Simulation summary

Au1 Sn3 Sr3 in P-1, No. 2, neutral strontium vacancy (V_Sr) (7-fold site), periodic cell with 28 atoms by DFT (PBEsol) -> DOS within ~0.4 eV of EF 0.413 states/eV per atom
CoCu3Sn6 in P21/c, (001) surface, 13.7 Å film by r2SCAN meta-GGA -> calculated energy gap 0.00 eV
Ag1 F5 Fr1 in C2/m, No. 12 by HSE06 hybrid DFT -> DOS within ~0.2 eV of EF 0.060 states/eV per atom
Nb3S4 in P63/m, Cu substituting for Nb, 1 in 12 by DFT (PBEsol) -> DOS within ~0.4 eV of EF 0.400 states/eV per atom
Ca1 Ni4 Si2 (001) surface in P42/mnm, No. 136, 7.2 Å thick by DFT (PBEsol) -> DOS within ~0.2 eV of EF 0.613 states/eV per atom
Hf3 Ir1 Mn2 in P4/mmm, No. 123, molybdenum on the hafnium site (Mo_Hf) (next to 6 Hf and 8 Mn), doped with 16.7% molybdenum by r2SCAN meta-GGA -> DOS within ~0.4 eV of EF 0.358 states/eV per atom, total spin moment ms of the cell 0.000 μB, largest on-site spin moment 0.000 μB
S1 Se1 Zn2 in P1, No. 1 by HSE06 hybrid DFT -> calculated maximum gap around the Fermi energy 2.688 eV, calculated energy of the lowest unoccupied state relative to the highest occupied state 2.688 eV
L21 ZrCu2In (110) surface, 6.7 Å thick by HSE06 hybrid DFT -> DOS within ~0.2 eV of EF 0.471 states/eV per atom
Al1 Ir1 Ru3 Ta3 in I4mm, No. 107 by PET-OMat-S (machine-learned potential) -> heat of formation -0.50 eV atom⁻¹
Sb2 Sc3 Te1 in P63/mmc, No. 194, neutral tellurium self-interstitial (Te_i), 48-site supercell, all Δμ = 0 relative to the elemental phases by DFT (PBEsol) -> E_form 3.61 eV
Pt2 Si1 Y1 in Pnma, No. 62 by r2SCAN meta-GGA -> volume per atom 17.4 Å3/atom
Al1 Cu4 Ti3 in Pmm2, No. 25, zinc on the aluminum site (Zn_Al), substituted fraction x = 1/4 by optB88-vdW -> DOS within ~0.4 eV of EF 0.713 states/eV per atom